Relaxed structures from a DFT study of Mg on Zn's site at the S core of the 30° Shockley partial in ZnS (F-43m)

They can include metastable forms and reference structures, such as a clean host or a free molecule. Learned potentials proposed many of the starting structures, and made any amorphous part.

The defect in the dipole's cell (MgS288Zn287, charge +3, net moment 1 μB), relaxed in r2SCAN:
576
Lattice="20.4859 -18.6917 0.9476 19.2474 18.6917 -1.1336 0 0 15.2456" pbc="T T T"
Zn 12.668 9.693 -0.459
Zn 25.893 9.752 -0.526
S 12.691 12.043 -0.459
S 25.891 12.075 -0.491
S 21.546 5.833 -0.36
Zn 17.114 6.588 -0.359
Zn 23.727 6.634 -0.421
S 17.095 8.922 -0.396
S 23.707 8.957 -0.441
Zn 19.296 9.707 -0.392
S 19.308 12.042 -0.375
Zn 14.91 12.803 -0.388
Zn 21.504 12.835 -0.403
Zn 21.616 3.508 -0.272
S 21.546 15.169 -0.339
Zn 17.177 15.937 -0.303
S 24.023 -0.399 -0.069
Zn 19.629 0.39 -0.061
Zn 26.154 0.444 -0.101
S 17.45 -0.406 -0.016
Zn 13.2 0.364 -0.033
S 22.01 -3.501 0.102
Zn 17.6 -2.736 0.126
Zn 24.205 -2.736 0.12
S 15.415 -3.531 0.231
S 28.751 -3.437 0.222
Zn 15.462 -5.866 0.279
Zn 28.737 -5.818 0.308
Zn 11.05 -2.911 0.316
S 13.27 -6.653 0.422
Zn 8.842 -5.874 0.548
Zn 30.992 -2.771 0.542
S 8.848 -3.537 0.603
S 35.444 -3.543 0.627
Zn 4.488 -2.722 0.748
Zn 8.894 0.448 0.672
S 31.182 -0.395 0.811
S 37.783 -0.413 0.754
Zn 35.611 0.384 0.802
S 4.592 -0.385 0.878
Zn 2.411 0.412 0.924
S 35.748 2.713 0.985
S 9.333 2.685 1.11
Zn 4.797 3.535 1.088
Zn 31.468 3.601 1.115
S 31.444 5.899 1.186
Zn 7.097 6.631 1.223
Zn 29.255 0.63 1.32
S 29.252 2.876 1.35
S 11.555 5.756 1.401
Zn 27.017 6.687 1.357
S 27.01 8.998 1.369
Zn 24.8 12.857 1.429
Zn 11.605 3.402 1.472
S 24.848 5.861 1.481
Zn 13.769 6.557 1.496
Zn 20.428 6.607 1.544
S 13.771 8.902 1.453
S 20.406 8.937 1.512
Zn 15.981 9.685 1.507
Zn 22.598 9.732 1.47
S 16.003 12.027 1.519
S 22.608 12.063 1.493
Zn 18.21 12.814 1.534
S 16.122 2.695 1.631
S 22.733 2.72 1.642
Zn 18.32 3.486 1.649
Zn 24.886 3.545 1.56
S 18.233 5.815 1.554
S 18.259 15.152 1.597
Zn 20.462 15.955 1.577
S 20.74 -0.403 1.848
S 27.323 -0.379 1.833
Zn 22.907 0.398 1.824
Zn 16.299 0.376 1.861
S 23.076 -15.948 2.02
S 18.701 -3.514 2.034
S 25.357 -3.483 2.044
Zn 20.89 -2.734 2.001
S 14.087 -0.427 1.95
Zn 18.706 -15.176 2.057
S 18.763 -12.845 2.131
S 25.368 -12.824 2.104
Zn 20.967 -12.054 2.097
S 20.988 -9.719 2.124
Zn 23.191 -8.94 2.121
S 23.187 -6.599 2.095
Zn 18.762 -5.847 2.107
Zn 25.391 -5.835 2.128
Zn 14.285 -2.758 2.117
Zn 27.567 -2.746 2.091
Zn 14.411 -12.052 2.22
S 27.617 -9.716 2.18
Zn 16.594 -8.955 2.181
S 16.567 -6.627 2.178
S 29.849 -6.598 2.232
S 14.396 -9.737 2.27
Zn 29.83 -8.958 2.284
Zn 12.139 -5.844 2.31
S 12.082 -3.492 2.3
Zn 9.967 -8.941 2.394
S 9.948 -6.618 2.442
Zn 32.075 -5.875 2.39
S 32.114 -3.516 2.45
Zn 34.355 -2.769 2.536
S 5.597 -3.502 2.626
Zn 7.796 -2.732 2.55
S 7.972 -0.391 2.637
S 34.491 -0.421 2.698
Zn 32.359 0.43 2.739
Zn 38.876 0.392 2.672
S 1.322 -0.398 2.814
Zn 5.755 0.41 2.752
Zn 34.697 3.523 2.902
S 5.946 2.738 2.967
S 32.483 2.74 3.005
Zn 8.178 3.493 3.024
S 8.218 5.831 3.121
Zn 30.345 6.676 3.105
S 10.454 8.924 3.248
Zn 28.116 3.64 3.268
S 28.137 5.93 3.251
Zn 10.443 6.57 3.291
Zn 25.891 9.75 3.284
S 25.886 12.069 3.323
S 12.749 2.651 3.423
S 14.899 5.795 3.414
Zn 23.727 6.633 3.39
S 17.093 8.918 3.415
S 23.705 8.955 3.37
Zn 12.668 9.689 3.351
Zn 19.295 9.707 3.419
S 12.69 12.039 3.352
S 19.311 12.042 3.435
Zn 14.909 12.802 3.424
Zn 21.508 12.837 3.406
S 26.004 2.75 3.471
Zn 14.964 3.463 3.507
Zn 21.619 3.507 3.54
S 21.547 5.832 3.451
Zn 17.108 6.582 3.452
S 21.558 15.172 3.467
Zn 17.177 15.935 3.511
S 19.441 2.709 3.564
S 24.023 -0.399 3.746
Zn 19.618 0.385 3.73
Zn 26.154 0.444 3.712
S 17.44 -0.41 3.753
Zn 21.984 -15.164 3.93
S 22.01 -3.502 3.918
Zn 17.578 -2.738 3.926
Zn 24.205 -2.736 3.933
Zn 13.015 0.368 3.887
S 19.78 -15.967 3.957
S 22.061 -12.83 3.998
Zn 17.682 -12.059 4.046
Zn 24.266 -12.043 4.009
S 24.302 -9.704 4.03
Zn 19.886 -8.948 4.033
S 19.866 -6.613 4.015
S 26.525 -6.583 4.044
Zn 22.065 -5.841 3.997
S 15.391 -3.527 4.013
S 28.751 -3.437 4.033
S 15.477 -12.846 4.118
S 17.685 -9.73 4.083
Zn 26.511 -8.936 4.079
Zn 15.453 -5.857 4.08
Zn 28.736 -5.818 4.121
Zn 13.284 -8.96 4.173
S 13.259 -6.639 4.185
S 11.076 -9.706 4.285
Zn 11.02 -2.825 4.297
Zn 8.836 -5.875 4.368
S 8.829 -3.553 4.441
S 35.443 -3.545 4.439
Zn 30.992 -2.772 4.353
Zn 4.505 -2.715 4.546
S 11.021 -0.55 4.612
S 4.626 -0.377 4.637
S 31.182 -0.396 4.621
S 37.782 -0.415 4.572
Zn 8.949 0.427 4.634
Zn 35.61 0.381 4.617
Zn 2.438 0.41 4.708
S 35.748 2.71 4.796
Zn 4.823 3.528 4.873
Zn 31.469 3.607 4.927
S 9.292 2.722 4.951
S 31.443 5.905 4.997
Zn 7.106 6.621 5.025
Zn 29.257 0.633 5.13
S 29.254 2.879 5.161
S 11.553 5.769 5.217
Zn 27.014 6.681 5.168
S 27.003 8.989 5.18
Zn 24.792 12.851 5.239
Zn 11.554 3.413 5.26
S 24.845 5.857 5.293
Zn 13.767 6.56 5.307
S 13.773 8.906 5.265
S 20.405 8.937 5.323
Zn 15.983 9.686 5.317
Zn 22.597 9.73 5.281
S 16.007 12.029 5.329
S 22.602 12.059 5.305
Zn 18.214 12.816 5.345
S 16.122 2.704 5.428
Zn 24.884 3.541 5.372
S 18.235 5.822 5.365
Zn 20.43 6.608 5.354
S 18.269 15.155 5.408
Zn 20.475 15.959 5.384
S 22.731 2.717 5.455
Zn 18.315 3.495 5.453
S 27.326 -0.378 5.644
Zn 22.892 0.394 5.633
S 14.238 -0.43 5.746
S 20.72 -0.401 5.656
Zn 16.384 0.388 5.663
S 23.093 -15.949 5.821
S 18.683 -3.509 5.84
Zn 20.876 -2.732 5.81
Zn 18.705 -15.178 5.87
S 18.765 -12.847 5.942
S 25.375 -12.828 5.907
Zn 20.967 -12.055 5.909
S 20.99 -9.72 5.935
Zn 23.192 -8.94 5.934
S 23.189 -6.599 5.906
Zn 18.752 -5.842 5.917
Zn 25.392 -5.834 5.938
S 25.36 -3.482 5.854
Zn 14.301 -2.756 5.929
Zn 27.569 -2.744 5.902
Zn 14.406 -12.032 6.031
S 27.62 -9.723 5.988
Zn 16.586 -8.946 5.991
S 16.553 -6.617 5.987
S 29.849 -6.605 6.041
S 14.381 -9.713 6.079
Zn 29.835 -8.969 6.088
Zn 12.166 -5.943 6.122
S 12.163 -3.642 6.131
Zn 9.959 -8.956 6.206
Zn 32.075 -5.878 6.201
S 9.949 -6.641 6.253
S 32.113 -3.519 6.261
Zn 34.353 -2.77 6.347
S 5.573 -3.512 6.441
Zn 7.76 -2.718 6.359
S 7.809 -0.384 6.486
S 34.487 -0.423 6.51
Zn 32.357 0.43 6.549
Zn 38.898 0.388 6.48
S 1.353 -0.393 6.617
Zn 5.66 0.433 6.574
Zn 34.696 3.522 6.71
S 32.482 2.74 6.815
S 5.918 2.754 6.785
Zn 8.154 3.506 6.845
S 8.21 5.841 6.943
Zn 30.346 6.676 6.918
Zn 28.117 3.641 7.08
S 28.138 5.93 7.063
Zn 10.439 6.571 7.104
S 10.453 8.926 7.061
Zn 25.89 9.751 7.096
S 25.887 12.071 7.133
S 12.764 2.672 7.199
S 14.904 5.806 7.225
Zn 23.726 6.633 7.202
S 17.094 8.921 7.227
S 23.705 8.955 7.182
Zn 12.668 9.688 7.163
Zn 19.296 9.708 7.23
S 12.691 12.039 7.163
S 19.311 12.043 7.247
Zn 14.909 12.801 7.235
Zn 21.508 12.837 7.218
S 26.005 2.749 7.282
Zn 14.97 3.476 7.302
S 21.545 5.831 7.263
Zn 17.111 6.587 7.263
S 21.556 15.172 7.282
Zn 17.178 15.936 7.318
S 19.435 2.71 7.373
Zn 21.614 3.506 7.351
Zn 26.154 0.444 7.52
S 11.012 -0.558 7.621
S 17.44 -0.407 7.599
S 24.023 -0.4 7.552
Zn 13.094 0.385 7.595
Zn 19.619 0.387 7.557
Zn 21.993 -15.168 7.731
S 22.01 -3.503 7.722
Zn 17.58 -2.735 7.745
Zn 24.205 -2.737 7.741
S 19.787 -15.969 7.765
S 22.064 -12.833 7.807
Zn 24.272 -12.05 7.814
S 24.303 -9.709 7.84
Zn 19.886 -8.949 7.841
S 19.867 -6.615 7.819
Zn 22.066 -5.841 7.805
S 15.392 -3.522 7.845
S 28.751 -3.437 7.844
S 15.477 -12.847 7.92
Zn 17.682 -12.06 7.854
S 17.686 -9.731 7.886
Zn 26.512 -8.937 7.884
S 26.525 -6.584 7.853
Zn 15.45 -5.853 7.899
Zn 28.736 -5.818 7.928
Zn 13.283 -8.955 8.005
S 13.257 -6.632 8.046
Zn 11.03 -2.822 8
S 11.076 -9.705 8.101
Zn 8.837 -5.873 8.166
S 8.839 -3.55 8.232
S 35.444 -3.545 8.249
Zn 30.992 -2.771 8.164
Zn 9.034 0.412 8.344
Zn 4.503 -2.719 8.361
S 31.182 -0.396 8.433
S 37.783 -0.414 8.374
Zn 35.612 0.383 8.423
S 4.623 -0.383 8.488
Zn 2.436 0.408 8.54
S 35.749 2.713 8.606
Zn 4.801 3.533 8.685
Zn 31.468 3.601 8.738
S 9.3 2.703 8.756
S 31.443 5.899 8.808
Zn 7.097 6.634 8.838
Zn 29.255 0.63 8.942
S 29.253 2.875 8.973
Zn 11.555 3.401 9.03
S 11.553 5.759 9.031
Zn 27.017 6.687 8.979
S 27.01 8.997 8.991
Zn 24.797 12.855 9.049
S 24.848 5.861 9.104
Zn 13.765 6.556 9.118
S 13.771 8.902 9.078
S 20.404 8.935 9.135
Zn 15.981 9.684 9.129
Zn 22.596 9.731 9.092
S 16.004 12.027 9.141
S 22.606 12.062 9.116
S 16.106 2.693 9.234
Zn 24.886 3.545 9.182
S 18.229 5.813 9.177
Zn 20.425 6.605 9.166
Zn 18.21 12.814 9.156
S 18.26 15.152 9.218
Zn 20.463 15.955 9.194
S 22.733 2.719 9.264
Zn 18.306 3.484 9.263
Zn 22.908 0.398 9.443
S 20.743 -0.404 9.463
S 27.322 -0.38 9.455
Zn 16.304 0.374 9.478
S 23.08 -15.95 9.635
S 18.702 -3.517 9.645
Zn 20.89 -2.735 9.619
S 14.101 -0.427 9.582
Zn 18.708 -15.177 9.677
S 25.37 -12.825 9.723
Zn 20.968 -12.055 9.717
S 20.988 -9.719 9.746
Zn 23.192 -8.941 9.743
S 23.187 -6.599 9.717
Zn 18.762 -5.849 9.726
Zn 25.391 -5.836 9.749
S 25.357 -3.483 9.665
Zn 14.285 -2.752 9.742
Zn 27.567 -2.746 9.712
S 18.764 -12.846 9.752
Zn 14.411 -12.053 9.839
S 27.617 -9.713 9.799
Zn 16.595 -8.958 9.799
S 16.569 -6.631 9.789
S 14.396 -9.739 9.884
Zn 29.831 -8.957 9.893
S 29.849 -6.597 9.851
Zn 12.136 -5.837 9.945
Zn 9.967 -8.941 10.017
Zn 32.076 -5.875 10.011
S 12.077 -3.481 9.978
S 9.947 -6.618 10.066
S 32.114 -3.516 10.072
Zn 34.355 -2.768 10.157
Zn 7.793 -2.743 10.158
S 5.593 -3.503 10.254
S 7.985 -0.4 10.287
S 34.491 -0.421 10.319
Zn 38.879 0.392 10.29
S 1.326 -0.398 10.425
Zn 5.762 0.408 10.374
Zn 32.359 0.429 10.36
Zn 34.698 3.521 10.523
S 5.913 2.738 10.584
S 32.484 2.74 10.627
Zn 8.126 3.512 10.623
S 8.209 5.844 10.746
Zn 30.344 6.671 10.727
Zn 28.116 3.639 10.891
S 28.137 5.929 10.874
Zn 10.432 6.596 10.901
S 10.449 8.944 10.865
Zn 25.89 9.747 10.906
S 25.884 12.069 10.946
S 12.741 2.605 10.997
S 14.892 5.785 11.039
Zn 23.727 6.632 11.012
S 17.091 8.913 11.038
S 23.704 8.955 10.992
Zn 12.668 9.694 10.973
Zn 19.292 9.704 11.041
S 12.691 12.044 10.974
Zn 14.91 12.804 11.046
Zn 21.504 12.835 11.027
S 26.004 2.749 11.094
Zn 14.958 3.452 11.111
S 21.546 5.831 11.073
Zn 17.102 6.576 11.074
S 19.308 12.04 11.058
S 21.548 15.17 11.09
Zn 17.178 15.937 11.131
S 19.437 2.71 11.18
Zn 21.617 3.507 11.16
Zn 19.635 0.387 11.348
Zn 26.154 0.443 11.334
S 17.46 -0.414 11.368
S 24.023 -0.399 11.368
Zn 21.986 -15.165 11.545
S 22.01 -3.502 11.538
Zn 17.598 -2.742 11.543
Zn 13.167 0.396 11.548
S 19.782 -15.967 11.577
S 22.061 -12.831 11.62
Zn 24.267 -12.045 11.627
S 19.867 -6.614 11.636
Zn 22.066 -5.841 11.618
S 15.416 -3.546 11.619
Zn 24.206 -2.737 11.554
S 15.478 -12.847 11.738
Zn 17.683 -12.061 11.667
S 17.685 -9.731 11.703
S 24.302 -9.705 11.652
Zn 19.887 -8.949 11.654
Zn 26.512 -8.935 11.7
S 26.525 -6.582 11.666
Zn 15.465 -5.877 11.697
Zn 28.737 -5.818 11.741
S 28.752 -3.436 11.655
Zn 13.289 -8.98 11.79
S 13.271 -6.66 11.8
S 11.075 -9.709 11.908
Zn 8.834 -5.886 11.987
Zn 11.019 -2.9 11.971
Zn 30.992 -2.771 11.975
S 8.82 -3.553 12.072
S 35.444 -3.543 12.061
Zn 4.491 -2.717 12.165
S 31.183 -0.396 12.244
S 37.783 -0.414 12.191
Zn 35.611 0.382 12.237
S 4.61 -0.379 12.254
Zn 2.422 0.411 12.326
Zn 8.824 0.418 12.288
S 35.749 2.711 12.419
Zn 4.806 3.532 12.495
Zn 31.469 3.604 12.549
S 9.182 2.692 12.559
S 31.443 5.902 12.619
Zn 7.1 6.627 12.65
S 10.969 -0.556 12.699
Zn 29.257 0.632 12.753
S 29.253 2.877 12.784
S 11.547 5.834 12.835
Zn 27.013 6.679 12.791
S 27.002 8.989 12.803
Mg 11.52 3.393 12.927
S 24.844 5.857 12.916
Zn 13.772 6.578 12.928
S 13.778 8.919 12.887
S 20.403 8.935 12.946
Zn 15.988 9.692 12.94
Zn 22.595 9.725 12.904
S 22.595 12.054 12.928
Zn 24.783 12.838 12.862
S 16.123 2.7 13.045
Zn 24.883 3.541 12.994
S 18.234 5.821 12.987
Zn 20.429 6.606 12.977
S 16.008 12.033 12.952
Zn 18.214 12.818 12.967
S 18.265 15.156 13.031
Zn 20.468 15.96 13.008
S 22.73 2.717 13.076
Zn 18.321 3.496 13.071
S 20.725 -0.4 13.281
S 27.326 -0.379 13.267
Zn 16.445 0.396 13.281
Zn 22.896 0.395 13.257
S 23.081 -15.949 13.446
Zn 20.884 -2.731 13.432
S 14.3 -0.469 13.363
Zn 18.707 -15.177 13.492
S 25.371 -12.827 13.531
Zn 20.968 -12.055 13.531
S 23.189 -6.599 13.529
Zn 18.758 -5.845 13.54
S 18.692 -3.51 13.463
S 25.359 -3.482 13.478
Zn 14.363 -2.806 13.543
Zn 27.569 -2.745 13.524
S 18.764 -12.847 13.565
S 20.989 -9.72 13.558
S 27.618 -9.719 13.613
Zn 16.589 -8.954 13.614
Zn 23.192 -8.941 13.556
S 16.56 -6.624 13.609
Zn 25.392 -5.834 13.562
Zn 14.408 -12.041 13.653
S 14.385 -9.723 13.7
Zn 29.832 -8.961 13.711
S 29.849 -6.599 13.665
Zn 12.178 -6.009 13.74
S 12.22 -3.697 13.743
Zn 9.958 -8.965 13.829
Zn 32.075 -5.875 13.823
S 9.948 -6.645 13.876
S 32.113 -3.516 13.884
Zn 7.724 -2.762 13.988
Zn 34.354 -2.769 13.97
S 5.545 -3.525 14.066
S 7.726 -0.419 14.128
S 34.489 -0.422 14.132
Zn 38.891 0.389 14.102
S 1.345 -0.392 14.239
Zn 5.585 0.442 14.207
Zn 32.357 0.429 14.172
Zn 34.697 3.522 14.334
S 32.483 2.74 14.438
S 5.889 2.754 14.42
Zn 8.114 3.513 14.477
Zn 30.345 6.672 14.541
S 8.207 5.841 14.569
Zn 28.116 3.64 14.702
S 28.137 5.929 14.686
Zn 10.434 6.595 14.732
S 10.449 8.942 14.689
S 11.05 -0.579 14.817
S 14.906 5.804 14.845
S 12.826 2.628 14.9
S 26.004 2.749 14.904
Zn 15.017 3.478 14.947
S 19.435 2.712 14.995
S 19.784 -15.968 15.39
Zn 21.989 -15.166 15.359
S 22.062 -12.832 15.432
Zn 24.269 -12.05 15.44
S 19.867 -6.614 15.445
Zn 22.066 -5.84 15.429
S 15.477 -12.847 15.546
Zn 17.682 -12.06 15.478
S 17.685 -9.731 15.512
S 24.303 -9.708 15.464
Zn 19.886 -8.949 15.465
Zn 26.511 -8.936 15.511
S 26.525 -6.583 15.478
Zn 13.29 -8.975 15.629
S 11.076 -9.708 15.723
